DFT results

formula & method & remark & energy of the defect at the boundary minus that of the same defect in bulk WSi2 [eV] \\
\hline
diffusion of the Si self-interstitial along the (211) twin boundary in C11b WSi2 & DFT-PBEsol & not checked against measurements & -3.98 \\